| compound | symmetry | system | functional | remark | result |
|---|---|---|---|---|---|
| Nb2Cu | I4/mcm | - | v2-sregTM | - | density of states within about 0.2 eV of the Fermi level 0.889 states/eV per atom |
| V2MoAu(101) surface | P4/nmm | 9.0-Å-thick slab | DFT-HSE06 | - | density of states within about 0.2 eV of the Fermi level 0.676 states/eV per atom |
| Sc5PtAu4(101) surface | P4/mmm | 13.2-Å-thick slab | HSE03 | - | density of states within about 0.2 eV of the Fermi level 0.516 states/eV per atom |
| NbWGe4 | C2/m | - | WC | - | density of states within about 0.2 eV of the Fermi level 0.293 states/eV per atom |
| SrNiAl2(001) surface | Cmcm | 10.7-Å-thick slab | HISS | doubtful | density of states within about 0.2 eV of the Fermi level 0.437 states/eV per atom |
| hR24-WB3 | R-3m | (10-10) surface, 6.0 Å film | DFT-PBEsol | - | density of states within about 0.2 eV of the Fermi level 0.383 states/eV per atom |
| BiSb3Te6(100) surface | Imm2 | 6.5-Å-thick slab | r²SCAN+SOC | doubtful | density of states within about 0.2 eV of the Fermi level 0.364 states/eV per atom |
| AuCu(11-20) surface | R-3m | 12.7-Å-thick slab | DFT-HSE06 | - | density of states within about 0.2 eV of the Fermi level 0.253 states/eV per atom |
| Pt3Pd2Cu(10-10) surface | P-3m1 | 9.4-Å-thick slab | DFT-PBEsol | - | density of states within about 0.2 eV of the Fermi level 1.550 states/eV per atom |
| Ti4NiZn | P4/mmm | - | r²SCAN+rVV10 | - | density of states within about 0.2 eV of the Fermi level 0.725 states/eV per atom |
| Ca2Ir2Al3 | C2/m | (100) surface, 9.4 Å film | DFT (LDA) | - | density of states within about 0.2 eV of the Fermi level 0.622 states/eV per atom |
| Ni6SiS2(100) surface | I4mm | 5.2-Å-thick slab | r²SCAN+rVV10 | - | density of states within about 0.2 eV of the Fermi level 0.823 states/eV per atom |
| Sr2Fe2OSe2F2(100) surface | I4/mmm | 6.0-Å-thick slab | DFT-HSE06 | doubtful: the result may owe much to the strain of another method's geometry | density of states within about 0.2 eV of the Fermi level 0.045 states/eV per atom; spin polarisation near the Fermi level 22.94 % |
| L12 MgPt3(111) surface | - | 6.8-Å-thick slab | SCAN+rVV10 | - | density of states within about 0.2 eV of the Fermi level 0.828 states/eV per atom |
| Pd4Au3In2 | C2/m | - | WC | - | density of states within about 0.2 eV of the Fermi level 0.325 states/eV per atom |
| Nb6Mo5Rh(001) surface | Immm | 6.8-Å-thick slab | DFT-HSE06 | - | density of states within about 0.2 eV of the Fermi level 0.924 states/eV per atom |
| Ag2CrO2(10-10) surface | P-3m1 | 10.1-Å-thick slab | DFT-HSE06 | - | density of states within about 0.2 eV of the Fermi level 0.108 states/eV per atom; spin polarisation near the Fermi level 61.01 %; largest spin moment on one atom 2.601 μB |
| Au3InAl(001) surface | P21/m | 16.1-Å-thick slab | r²SCAN-L | - | density of states within about 0.2 eV of the Fermi level 0.305 states/eV per atom |
| Pt7AlGe2(100) surface | I4/mmm | 7.9-Å-thick slab | r²SCAN+D3(BJ)-ATM | - | density of states within about 0.2 eV of the Fermi level 0.514 states/eV per atom |
| ScAlGe(100) surface | Cmcm | 9.8-Å-thick slab | DFT-PBEsol | - | density of states within about 0.2 eV of the Fermi level 0.499 states/eV per atom |
| Mg5TiIr6 | - | thin film exposing the (001) face, parent-cubic {110} orientation, thickness of about 13 Å, with replacement of the outermost magnesium by cadmium | DFT-PBEsol | - | density of states within about 0.2 eV of the Fermi level 0.517 states/eV per atom |
| MgPt2Al(100) surface | I4/mmm | 4.1-Å-thick slab | DFT-PBEsol | doubtful | density of states within about 0.2 eV of the Fermi level 0.499 states/eV per atom |
| PtSeTe | P-3m1 | isolated sheet, 2 monolayers | vdW-DF-C09 | - | density of states within about 0.2 eV of the Fermi level 0.339 states/eV per atom |
| TiMoAl2(100) surface | Imm2 | 12.2-Å-thick slab | DFT-PBEsol | - | density of states within about 0.2 eV of the Fermi level 0.857 states/eV per atom |